Calculated properties

c-BN with 10^19.3 cm⁻³ of Be incorporated during growth at 1700 °C and anion share 1; VASP (PBEsol); acceptor level E_A: 0.174 eV
AlN: AlN with 1 Sc and 2 H added, and 1 Al removed, in charge state +2, structure 7c916d; our DFT code (PBEsol); energy difference ΔE with respect to the starting configuration: 0.44 eV
In₄As₃P at a strain of +0.5%; HSE with spin-orbit coupling, exact exchange interpolated by composition; lowest X- or L-valley energy relative to the Γ conduction-band minimum: 1.08 eV
half-Heusler ZrIrAs (F-43m); r²SCAN+rVV10; crystallographic density D_x: 10.45 g/cm^3; decomposition energy ΔE_d (compound minus competing phases): -18 meV per atom; cohesive energy per atom: 6.59 eV/atom
Ba2IrTaO6 (Fm-3m); r2SCAN; crystallographic density D_x: 9.24 g/cm^3; decomposition energy ΔE_d (compound minus competing phases): 15 meV per atom; cohesive energy per atom: 6.29 eV/atom
Gd₃Sc₃Pd₂Pt (P6̄2m), point defect Hᵢ; r2SCAN; H binding energy (one added atom): 0.69 eV; V(host + one H atom) − V(host): 1.2 Å³; difference in total cell magnetic moment (with minus without one interstitial H atom): -0.45 Bohr magnetons
Zn on 3-plane MgS on InP(110); our DFT code (LDA); n-type barrier height φ_Bn: 0.886 eV; separation work: 1.03 J m⁻²
H/Si₂Ge₁Si₁/H stack at +0.5% strain and 4E12 electrons/cm²; Quantum ESPRESSO (PBE, charged gate); band gap change due to the Stark effect: -97 meV; V_g: 1.16 V; capacitive equivalent oxide thickness (CET): 1.81 nm
ScZr₂Po₃Te₃ (P3̄1m); r²SCAN+rVV10; formation energy: -0.95 eV/atom
SrHfS3 (Pm-3m), (110) surface; r2SCAN; surface formation energy: 0.36 J m⁻²
W4TcP5 (Amm2); PBEsol; magnetization M: 0.00 Bohr magnetons per atom
SrPd5 (P6/mmm), (0001) surface; r2SCAN; surface formation energy: 1.46 J m⁻²